SrHfO₃(001) (Pnma)/CuInS₂(110) (I4̄2d) heterojunction by r²SCAN+rVV10 with HSE06 band edges => valence offset (film less substrate) -2.13 eV, conduction offset (film less substrate) 2.43 eV
Si₃Ge(112) (P4̄m2) [diamond structure (110)] covered by BaSiN₂(010) (Cmce) by r²SCAN+rVV10 => work of separation 0.552 J/m², shortest distance across 3.50 Å, interface dipole -3.31 eV
LaOS(110) (Cmce) covered by Al(110) (Fm3̄m), lattice match 2 by r²SCAN+rVV10 => shortest distance across 2.16 Å, interface dipole 0.394 eV
Cd4OS3 (Pmn21), (110) surface by r2SCAN => ionization energy 6.54 eV